First-principles data

Compound, Space group, System, Method, Volume [A^3/atom]
NbZrO4, #115, -, PET-OMat-S (machine-learned potential), 11.3
TiSiC2, #156, +1.6% (11-20) biaxial strain, PBEsol, 11.8
Zn3SeTe2, C222, -, PBEsol, 25.9
Y2InGa3N6, #157, -3% (0001) biaxial strain, PET-MAD-S 1.6 (machine-learned potential), 13.8